First-principles data

compound	space group	system	functional	remark	result
sapphire (alumina)	-	yttrium–magnesium defect pair (Y(Al)–Mg(Al)), charge 0, spin 1/2, about C1 symmetry, nucleus: Mg with 6 O at 1.90 to 2.30 Å, part of the defect, 2.3 Å from the atom with the most spin	DFT-HSE06	the isotropic part lacks core polarization	isotropic ²⁵Mg hyperfine coupling a 3.03 MHz; axial ²⁵Mg hyperfine coupling b (A∥ = a + 2b) -0.15 MHz
amorphous ZrO2 on amorphous Al2O3	-	O atom (bonded to 3 Zr at 2.04 to 2.23 Å; 2.0 Å from the defect's centre; 1.0 Å into the amorphous ZrO2 from the interface) at an O vacancy (charge +2; 1.8 Å into the amorphous ZrO2 from the interface) in a stack	PBEsol ΔSCF on HSE06 geometries	atoms' shifts narrowly missed their lab check; one small model of the interface; includes a wider rearrangement of the stack	core-level O 1s binding-energy shift (relative to the mean line inside the amorphous ZrO2 without the defect) 0.61 eV; initial-state part of the O 1s shift (relative to the mean line inside the amorphous ZrO2 without the defect) 0.54 eV; final-state (screening) part of the O 1s shift (relative to the mean line inside the amorphous ZrO2 without the defect) 0.07 eV
short-circuited Pt(111)/Hf0.5Zr0.5O2(111)/Pt(111) capacitor with the film in the ferroelectric Pca2_1 phase	-	6 cation planes thick, ordered alloy, fcc Pt strained to fit the film, abrupt single-domain model, polarization counted from cubic fluorite, with Al in place of all the outermost cations and 1/2 O removed for each outermost cation at its top interface	LDA on r2SCAN+rVV10 geometries	not checked against measurements; an electrode reconstructed; such voltages were far off in lab checks, mostly with the wrong sign	built-in voltage (top electron barrier minus bottom, at zero displacement field) 0.22 V
low-density non-crystalline InGaZnO4 (mass density 5.24 g/cm³)	-	Zn atom (bonded to 4 O; 2.77 Å from the defect) at an O vacancy (charge +2; the missing O was bonded to 1 In and 2 Ga; nearest metals Ga at 2.0 Å, In at 2.6 Å, Zn at 2.8 Å, Ga at 2.8 Å and Ga at 3.2 Å)	DFT-r2SCAN	such values missed their lab check; a learned potential made the glass; includes a lasting rearrangement of the glass	quadrupole coupling C_Q of ⁶⁷Zn -35.6 MHz; field-gradient asymmetry η 0.85
pyridine adsorbed on β-Si3N4(10-10) with 4.5 NH2 and 4.5 NH per nm²	-	coverage 0.76 per nm², intact	RPBE-D3//r2SCAN+rVV10	not checked against measurements	adsorption energy (negative if bound) -0.65 eV
cubic yttrium oxide	-	calcium–calcium defect pair (Ca(Y)–Ca(Y)), charge -1, spin 1/2, on the Y site with 6 O at a mean 2.28 Å and the Y site with 6 O at a mean 2.28 Å, about C1 symmetry, nucleus: Ca with 6 O at 2.30 to 2.49 Å, part of the defect, 2.49 Å from the atom with the most spin	r2SCAN on HSE06 geometries	this charge is never the stable one; the isotropic part lacks core polarization	isotropic ⁴³Ca hyperfine coupling a 1.57 MHz; axial ⁴³Ca hyperfine coupling b (A∥ = a + 2b) -0.18 MHz
single Ti adatom on a 1.5% biaxially stretched Ti(0001) surface	-	-	DFT-PBEsol	-	distance to the nearest Ti atom (at its lowest site) 2.22 Å; height above the clean surface's outermost atom (at its lowest site) 1.80 Å; magnitude of its Hirshfeld spin moment (at its lowest site) 1.19 μB
hexagonal gallium nitride	-	platinum interstitial (Pt(i)), charge +1, spin 1/2, about C1 symmetry, nucleus: Ga with 4 N at 1.90 to 1.95 Å, 3.63 Å from the atom with the most spin	DD-PBE0 on HSE06 geometries	-	quadrupole coupling eQVzz/h of ⁶⁹Ga -8.18 MHz; net spin on the atom (in its Voronoi cell) 0.003 electrons
hydroxylated monoclinic ZrO2(-111), with 4.5 bridging OH per nm²	-	Cl atom (bonded to Zr of the surface; accepting an H bond from O) of intact adsorbed Si(nPr)Cl3, coverage 0.75 per nm²	r2SCAN ΔSCF on r2SCAN+rVV10 geometries	its lab check passed, but had no case like this; partly dissociated, with a bond stretched by over 18%; at best metastable, as a reacted form is lower; a bond of the surface opens	core-level Cl 2p3/2 binding energy (from the vacuum level of the adsorbate-free surface, calibrated to one measured line) 203.17 eV
(001)-oriented polar orthorhombic ZrO2 (space group Pca2_1) between short-circuited (110)-oriented tungsten electrodes	-	N = 8 cation planes, bcc W electrodes strained to the film lattice, abrupt monodomain model, P from the cubic (Fm-3m) fluorite reference, top interface modified by −1/2 O and +1/2 F per outermost cation, P toward the top interface	PBEsol on r2SCAN+rVV10 geometries	not checked against measurements; includes any change in the interface's reconstruction	energy change from the stoichiometric interface (relative to O2 and F2 at 0 K, uncorrected) 0.34 eV per O replaced
α-cristobalite SiO2(101) with 4.9 single silanols per nm²	-	band of the bend of OH bonded to Si (the highest in wavenumber of 3 such; one mode per cell) at the reacting site after the step O-H* + RuCpEt(CO)2 → O-Ru(C5H5)(CO)2* + C2H6, 1.6 nm² cell	r2SCAN+rVV10	the product may have lower forms	share of the named motion in the band 76 %
O-site vacancy in amorphous quaternary In–Al–Zn–O, In:Al:Zn = 3:1:2	-	site-averaged, EF at the CBM, relative to ½O2	DD-PBE0	a learned potential made the glass; not checked against measurements	formation energy (charge +2) 3.82 eV
SiH3Cl* → SiH3* + Cl* on Br-precovered, Si-terminated TaSi2(10-12) (7.9 Br/nm²)	-	supercell area of 1.53 nm²	harmonic transition-state theory on RPBE//rev-vdW-DF2	the surface itself rearranges; an adsorbed state may be short-lived; the layer has a lower arrangement that the search missed; the layer rearranges into a higher form than its reference, and a lower one may exist; may include a further rebuilding of the surface; the reactant is unbound in this method, so this means little	log10 of the forward rate constant in s⁻¹ (200 °C) -19.5; log10 of the forward rate constant in s⁻¹ (300 °C) -14.4; log10 of the forward rate constant in s⁻¹ (400 °C) -10.9
Si vacancy near the HfO2/Si(001) interface	-	1.6 Å into the Si from interface 2, the lower (001) face of Si against HfO2, at a site bonded to 4 Si	TASK	one site in one model; the defect moves or rebonds away from this site; includes a wider rearrangement of the stack; not converged with the cell's size; a charge may be bound only by the small cell; the same calculation in HSE06 missed its lab check	transition level above valence band of Si (+1/-1) 0.45 eV
non-crystalline In-Zn oxide of metal composition In:Zn = 2:1	-	In atom (bonded to 5 O; to 6 O without the defect; 3.01 Å from the defect) at interstitial H (charge -1; as H on metal; nearest metals In at 1.8 Å, In at 1.9 Å, In at 3.0 Å, In at 3.4 Å and Zn at 3.7 Å)	LAK on r2SCAN geometries	such values missed their lab check, which had only other elements; a learned potential made the glass; usually not the lowest form at this charge; includes a lasting rearrangement of the glass; the sign means little, as η is near 1	quadrupole coupling C_Q of ¹¹⁵In -179 MHz
added oxygen atom in amorphous NbN	-	in one cell, at the highest saddle of the easiest endless path, with nearby atoms Nb 2.16, Nb 2.19, Nb 2.23, N 2.42, Nb 2.51, Nb 2.62, Nb 2.70 Å away	DFT-r2SCAN	a learned potential made the glass	Bader charge of O -1.26 e; rough partial volume of O 5.6 Å³; largest displacement of a host atom (one of N) 1.49 Å
pristine (110) facet of rutile-phase SnO2	-	etch step *SnF + HF(g) → *SnF-F + H (on 1 O) (HF splitting its H-F bond; once the site has reacted with 1 HF), cell area 1.29 nm²	HSE06-D3(BJ)//r2SCAN+rVV10	sensitive to the slab's thickness	calculated gap of the thin slab with its surface states (before the step) 2.42 eV; highest occupied level of the slab (before the step, relative to vacuum) -8.71 eV; lowest unoccupied level of the slab (before the step, relative to vacuum) -6.29 eV; calculated gap of the thin slab with its surface states (at the transition state) 2.43 eV; calculated gap of the thin slab with its surface states (with the products adsorbed) 2.40 eV
monolayer PtSe2 on a polar monolayer of CuGaP2Se6	-	√3×√3 on 1×1 cells, rotated by 30°, the polar layer strained to fit, as the polar layer's dipole switches from away from PtSe2 to toward it	rev-vdW-DF2	not checked against measurements	change in the electrostatic potential step (vacuum above minus below) 0.723 V; change in the conduction band offset (PtSe2's edge minus the polar layer's) -0.660 eV; change in the mean electrostatic potential at PtSe2's atoms relative to the polar layer's 0.451 V
the reaction TiF4* → TiF3* + F* on Si-terminated C54-TiSi2(111) precovered with 17.6 H per nm²	-	1.36 nm² cell	optB88-vdW//rev-vdW-DF2	the same calculation in rev-vdW-DF2 missed its lab check on clean surfaces' barriers; the layer has a lower arrangement that the search missed; the surface itself rearranges; the layer rearranges into a higher form than its reference, and a lower one may exist; the search may have missed a lower arrangement of the layer; may include a further rebuilding of the surface	energy of the transition state relative to the gas-phase reactant 0.57 eV; energy of the transition state less that on the clean surface, both relative to the gas 0.76 eV
clean wurtzite ZnO(10-10) slab	-	ordered monolayer of the carboxylic acid C12H25NO2 (R-COOH → RCOO* + H*, R = 11-aminoundecyl, H* on a surface anion), 2-molecule cell, 3.98 molecules/nm²	r2SCAN+rVV10 on rev-vdW-DF2 geometries	not checked against measurements	reaction energy per molecule (from the uncoated surface and the gas, negative if favourable) -3.21 eV
clean MgO(100) surface	-	N atom (bonded to 2 C and Sn) of intact adsorbed Sn(NMe2)4, at a coverage of 0.71/nm²	HSE06 ΔSCF on r2SCAN+rVV10 geometries	not checked against measurements	core-level N 1s binding-energy shift (relative to N bonded to 2 C and Sn in gaseous Sn(NMe2)4) -1.26 eV
2H-aluminum nitride	-	vacancy–gallium defect pair (V(N)–Ga(Al)), charge +2, spin 1/2, about Cs symmetry, nucleus: N with 3 Al at 1.88 to 1.91 Å and 1 Ga at 1.90 Å, 1.9 Å from the atom with the most spin	DFT-HSE06	-	principal ¹⁴N hyperfine value (smallest in size) 3.06 MHz; principal ¹⁴N hyperfine value (middle in size) 3.10 MHz; principal ¹⁴N hyperfine value (largest in size) 10.6 MHz; core-polarization part of the isotropic ¹⁴N hyperfine coupling -2.34 MHz
HfS2	P-3m1	1T polytype, in tension along [10-10], other stresses relaxed	r2SCAN+rVV10	past the first instability in r2SCAN+rVV10	transverse strain (along [-12-10], at 15% tensile strain) -1.6 %; transverse strain (along [-12-10], at 17.5% tensile strain) -1.8 %; transverse strain (along [-12-10], at 20% tensile strain) -2.0 %; transverse strain (along [-12-10], at 22.5% tensile strain) -2.2 %; transverse strain (along [-12-10], at 25% tensile strain) -2.4 %; transverse strain (along [-12-10], at 27.5% tensile strain) -2.6 %
dissociation of adsorbed HfNI2 into adsorbed HfI2 and N on Hf/N-terminated HfN(100)	-	-	optB88-vdW//rev-vdW-DF2	the same calculation in rev-vdW-DF2 missed its lab check	activation barrier from the adsorbed reactant 3.09 eV